formula, symmetry, system, functional, remark, result
single Pd adatom at a densely packed step edge of Pt(100), -, -, transition-state theory on PBEsol with r2SCAN+rVV10's prefactor, the same calculation in r2SCAN+rVV10 missed its lab check on barriers, "intralayer hop rate per path on the terrace, 25 °C 0.00095 s⁻¹; intralayer hop rate per path on the terrace, 100 °C 1.2 s⁻¹; intralayer hop rate per path on the terrace, 250 °C 4200 s⁻¹; intralayer hop rate per path on the terrace, 400 °C 380000 s⁻¹"
wurtzite GaN with 16.7% In on the cation sublattice, -, "(0001) film at -1% biaxial strain, one quasi-random Ga40In8N48 cell, uniform polarization reversal through the layered hexagonal structure", PBEsol, the same calculation in r2SCAN+rVV10 missed its lab check; real films switch at far lower fields, "Ec (intrinsic, max. path slope, forward) 45.6 MV/cm; intrinsic switching field from the maximum slope of the energy path, backward 45.7 MV/cm"
single Ir adatom on bare C54-TiSi2(001), -, -, RPBE, "the same calculation in r2SCAN+rVV10 missed its lab check on metal adatoms; the adatom is metastable, as it's lower once it enters or rearranges the surface; the thin slab distorts; the surface is metastable, as it has a lower form", "adatom adsorption energy, E_ads = E(slab+atom) − E(slab) − E(atom) -6.795 eV"
ordered Hf0.5Zr0.5O2, "Pc, No. 7", "Sc atom occupying a Hf lattice site adjacent to a F atom occupying an O lattice site, an ordered alloy, in its lowest form at each charge", r2SCAN, not checked against measurements, "trace of the relaxation volume tensor for q = -2, EF at the VBM 6.4 Å3; relaxation volume ΔV_rel of the -2 charge state, Fermi energy at the conduction band edge 2.2 Å3; slope of defect formation energy vs. (001) biaxial tensile strain, charge state -2, Fermi level at VBM -40 meV/%; ∂E_form/∂ε for [100] uniaxial loading with free lateral relaxation, tensile strain positive, charge -2, Fermi energy at the VBM 47 meV/%"
(110)-oriented NiF2 surface, -, "reaction Ni* + 2 F* + NH3(g) → Ni vacancy + NiF2(NH3)(g) at a top Ni atom (originally bonded to 5 F), 1.20 nm² cell", r2SCAN+rVV10, not checked against measurements, overall reaction energy per removed atom 4.33 eV
SiO2 on the polar faces of 4H-SiC, -, "Si on C's site (charge 0; 0.4 Å into the 4H-SiC from the interface at the C face (000-1) of 4H-SiC; nearest its centre are Si at 0.0 Å, Si at 2.2 Å and Si at 2.2 Å) in a stack", PBEsol on HSE06 geometries, atoms' shifts narrowly missed their lab check; one small model of the interface, "initial-state Si 2p binding-energy shift caused by the defect, mean over 2 atoms 2.2 Å from the defect's centre, the 3rd highest in value of 3 sorts there -0.55 eV; defect-induced ΔEB(Si 2p) (initial state, one atom 2.2 Å from the defect center, 2nd highest of 3 distinct values there) -0.46 eV; defect-induced ΔEB(Si 2p) (initial state, one atom 2.2 Å from the defect center, highest of 3 distinct values there) -0.23 eV; defect-induced initial-state O 1s core-level shift for one atom 3.0 Å from the defect center -0.11 eV; defect-induced ΔEB(O 1s) (initial state, one atom 3.1 Å from the defect center, lower of 2 distinct values there) 0.00 eV; defect-induced O 1s XPS binding energy shift in the initial-state approximation for the one atom of the higher-valued of 2 types located 3.1 Å from the center of the defect 0.16 eV"
In-Ga-O in the amorphous phase (In:Ga at. ratio 1:2), -, "O atom (neighbours Ga at 1.80 Å (which has 3 O), In at 2.10 Å (6 O), In at 2.24 Å (7 O); 2.86 Å from the defect) at an O vacancy with one H 2.4 Å away (charge 0; as H on metal; the missing O was bonded to 2 In and 1 Ga; the metals nearest to the vacant site are Ga at 1.7 Å, In at 2.0 Å, In at 2.6 Å, In at 3.1 Å and Ga at 3.5 Å)", HSE06 on r2SCAN geometries, not checked against measurements; a learned potential made the glass; this form is never the stable one in HSE06, A_iso(¹⁷O) -49.5 MHz; ¹⁷O hyperfine coupling Axx (smallest-magnitude principal value) -38.9 MHz; principal ¹⁷O hyperfine coupling constant of intermediate magnitude -39.2 MHz; largest-magnitude principal value of the ¹⁷O hyperfine tensor -70.5 MHz
gaseous WF6(thf), -, name: hexafluoro(tetrahydrofuran)tungsten, binary-encounter-Bethe (BEB) theory on Hartree-Fock orbitals with an ωB97M-V threshold, not checked against measurements, maximum total EI cross section 18.8 Å²; electron impact energy at maximum σ_ion 106 eV
clean Mo(110) surface, -, "one impact of a neutral 5 eV F atom, incident along the normal, on a line that passes 0.87 Å from Mo at the top and 0.84 Å from Mo 2.1 Å below the top, slab at 0 K", r2SCAN molecular dynamics, "one trajectory, not a mean", largest depth attained by F along the inward normal from the uppermost host atom (negative above it) -0.99 Å; closest approach d_min of the incident particle to any Mo atom 1.46 Å; maximum Mo recoil energy in the slab 2.61 eV
In-Zn-O in the amorphous phase (In:Zn at. ratio 1:2), -, "O atom (bonded to 2 In and 2 Zn; 3.20 Å from the defect) at interstitial H (charge -1; as H on metal; nearest metals In at 1.9 Å, Zn at 2.0 Å, In at 2.2 Å, In at 3.2 Å and In at 3.2 Å)", r2SCAN, such values missed their lab check; a learned potential made the glass; usually not the lowest form at this charge, ¹⁷O quadrupole coupling constant (C_Q) 2.18 MHz; quadrupole asymmetry parameter η 0.79
an O vacancy near the interface of amorphous SiO2 on β-Ga2O3(-201), -, "5.1 Å into the amorphous SiO2 from interface 1, total charge 0, reaction: Si-Si + H2 → Si-H + H-Si", HISS, one path at one site in one model; the reactants have a lower arrangement; not checked against measurements, "initial-state energy, EIS, with the lone neutral site and H2 in the gas phase as the energy zero 0.49 eV"
association complex formed by TaH2Br3 and AlH3 in the gas phase before they exchange ligands to yield TaH3Br2 and AlH2Br, -, singlet, PBE0-D3(BJ)//ωB97X-D3(BJ), not checked against measurements, "H(298 K) − ΣH(free reactants, 298 K) -144.1 kJ mol⁻¹"